DFT results

InSbCl6 [P312] by r2SCAN+D3(BJ) -> lattice parameter a 6.597 Å, cell parameter along the c axis 6.029 Å
SnMgSr2 [Fm-3m, cubic], (1 1 0) facet, d_slab = 17.0 Å by HSE06 -> calculated bandgap 0.00 eV
Al6NiCo3Ru2 [Pmmm, orthorhombic] by MS-PBEl -> average DOS within approximately ±0.4 eV of the Fermi level 0.362 states/eV per atom
PdPt6Ca3B2 [C2/m, monoclinic], aluminum substituting for platinum (AlPt), 1-in-18 replacement by r²SCAN -> average DOS within approximately ±0.4 eV of the Fermi level 0.284 states/eV per atom
Sn4AuSb2 [C2/m, monoclinic], (1 0 0) facet, d_slab = 11.9 Å by MACE-MPA-0 (machine-learned potential) -> surface energy γ 0.24 J m-2
ZnCd2Mg2S5 [Cm, monoclinic], (0 1 0) facet, d_slab = 6.0 Å by SevenNet-l3i5 (machine-learned potential) -> surface energy γ 0.49 J m-2
Co [Fm-3m], (111) surface, 6.0 Å film by LDA -> average DOS within approximately ±0.2 eV of the Fermi level 1.365 states/eV per atom, DOS spin polarization near E_F -75.69 %, highest spin magnetic moment among all atomic sites 1.680 μ_B
rock-salt tin selenide [Fm-3m, cubic], phosphorus substituting for tin (PSn), 1-in-16 replacement by r²SCAN -> calculated energy gap between occupied and unoccupied states 0.000 eV
LaCo4B [P6/mmm], Ni substituting for Co (6-fold site), 4.17% Ni by HSE12s (remark: doubtful: the cells may be in different spin or electronic states, so their differences needn't come from the stated change) -> total spin magnetic moment of the cell 39.13 μ_B, highest spin magnetic moment among all atomic sites 2.507 μ_B
GaIn4As4Sb [Imm2, orthorhombic], neutral missing arsenic atom (VAs) (site 2 of 4), 30 atoms/cell by r²SCAN (remark: doubtful) -> total spin magnetic moment of the cell 0.335 μ_B, highest spin magnetic moment among all atomic sites 0.036 μ_B
BiTlNaRb [R3m, rhombohedral] by MACE-MPA-0 (machine-learned potential) (remark: without LO-TO splitting) -> ω_max(Γ) 164 cm-1
ZrGa2Al [I-4m2], (100) surface, 7.7 Å film by r²SCAN -> surface energy γ 1.64 J m-2
Cr3Ta4 [P6/mmm, hexagonal], neutral missing chromium atom (VCr), 28 atoms/cell by HSE06 -> average DOS within approximately ±0.4 eV of the Fermi level 0.640 states/eV per atom
Cu8Pt2Rh [C2/m, monoclinic] by PBEsol -> B_0 198 GPa
Mo5B2P [Fmmm, orthorhombic], arsenic substituting for phosphorus (AsP), 1-in-4 replacement by r2SCAN+SOC (remark: doubtful: it includes the strain energy of another functional's geometry) -> substitutional energy 1.15 eV
germanium telluride (GeTe), ultrathin sheet by r²SCAN -> calculated widest band gap in the vicinity of the Fermi level 0.682 eV, calculated energy gap between occupied and unoccupied states 0.682 eV
PtSnTiSe6 [P312, trigonal] by LDA (remark: doubtful: it relaxed to a cell whose proportions differ from the given one's by over 8%) -> E_form -0.56 eV atom⁻¹
AuK5Cl4 [C2/m, monoclinic], (1 0 0) facet, d_slab = 12.9 Å by PBEsol -> CBM depth below vacuum 1.00 eV
ZnHg4CdS6 [Cm, monoclinic] by Stillinger-Weber (force field) (remark: without LO-TO splitting) -> ω_max(Γ) 411 cm-1
NbTa2CrC4 [R3m, rhombohedral], tin substituting for niobium (SnNb), 1-in-4 replacement by HSE06 -> substitutional energy 5.89 eV
MgYbGa4 [P-6m2], Ca substituting for Yb, 1 in 6 by r2SCAN-L (remark: doubtful: it includes the strain energy of another functional's geometry) -> substitutional energy 0.47 eV
WTaSe4 [Pmma, orthorhombic], ultrathin sheet, 2-layer by r2SCAN+rVV10 -> cleavage energy E_cl 0.41 J m-2
Ga2In4Te3Se3 [P3m1, trigonal], neutral gallium-on-selenium antisite (GaSe) (site 2 of 3), 36 atoms per supercell, pure elements as reference by LDA (remark: doubtful: it includes the strain energy of another functional's geometry) -> formation energy E_f 2.76 eV
NbSrNO2 [P4mm, tetragonal], arsenic substituting for nitrogen (AsN), 1-in-8 replacement by PBEsol -> substitutional energy 2.43 eV
Mo2WGe6 [Fmmm, orthorhombic], (1 0 0) facet, d_slab = 9.3 Å by PBEsol -> calculated bandgap 0.00 eV
AgMo7 [P4/mmm, tetragonal], neutral interstitial carbon (C_{i}), Mo-rich case, periodic cell with 32 atoms by SG4 (remark: doubtful: it includes the strain energy of another functional's geometry) -> formation energy E_f 0.61 eV
Ni4W [I4/m, tetragonal], (1 0 1) facet, d_slab = 6.0 Å by HISS -> average DOS within approximately ±0.2 eV of the Fermi level 0.630 states/eV per atom
AlPtCa [P-62m, hexagonal], (10-10) facet, d_slab = 17.8 Å by r²SCAN (remark: doubtful) -> average DOS within approximately ±0.2 eV of the Fermi level 0.392 states/eV per atom
Ta10Nb3 [P-1], (010) surface, 10.8 Å film by PBEsol -> average DOS within approximately ±0.2 eV of the Fermi level 1.238 states/eV per atom
AlNbZrC [P-6m2, hexagonal], neutral missing carbon atom (VC), 32 atoms/cell by PBEsol -> average DOS within approximately ±0.4 eV of the Fermi level 0.501 states/eV per atom
clinopyroxene magnesium metagermanate, boron substituting for germanium (BGe), 1-in-8 replacement by r2SCAN+D3(BJ) -> total spin magnetic moment of the cell 1 μ_B, highest spin magnetic moment among all atomic sites 0.617 μ_B
Cd3Mg2S3Te2 [R3m, rhombohedral] by r²SCAN -> cell volume per atom 28.2 Å³ per atom